[DFT (PBE)] Ti3Ag (Imm2): density of states N(E) averaged over approximately E_F ± 0.4 eV = 1.413 states/eV per atom, polarization-averaged intraband plasma energy = 2.379 eV, direction-averaged resistivity scaling figure of merit (ρ_0λ) = 13.08 10⁻¹⁶ Ω m², mixing energy relative to Ti and Ag in the P63/mmc structure = 81.44 meV per atom
[DFT (PBEsol)] Ti (P6/mmm), (0001) surface, 14.9 Å film: average nearest-neighbor distance ⟨d_NN⟩ = 2.637 Å, separation of the film's two opposite outermost atomic planes = 13.69 Å, shortest interatomic distance = 2.607 Å
[MACE-MPA-0 (machine-learned potential)] PbSb2O6-type strontium metaantimonate (P-31m), neutral missing O atom, vs. pure elements, 27 atoms/cell: formation energy E_f = 4.3 eV
[DFT (PBE)] HfVS4 (P2/m), sheet, 1 layer: density of states N(E) averaged over approximately E_F ± 0.2 eV = 0.413 states/eV per atom, spin polarization near the Fermi level = 92.41 %, largest atomic spin magnetic moment = 1.300 Bohr magnetons
[SCAN] WMoGeSi3 (Cm): density of states N(E) averaged over approximately E_F ± 0.4 eV = 0.107 states/eV per atom
[HSE03] HfZrTi2O8 (P1): calculated bandgap energy = 3.8 eV
[r²SCAN+rVV10] NbMoSe4 (Cm), freestanding sheet, 2-layer: density of states N(E) averaged over approximately E_F ± 0.2 eV = 0.584 states/eV per atom
[r2SCAN meta-GGA] Ga2TeS, freestanding sheet (remark: doubtful): electron affinity χ = 3.7 eV